r2SCAN+U predicts that Cr2O3(SO4)2 (No. 2) has a calculated minimum direct band gap of 1.56 eV.

r²SCAN predicts that MoTc2Ga2Ge4 (No. 139) (no spin) has an average volume per atom of 15 Å³ per atom.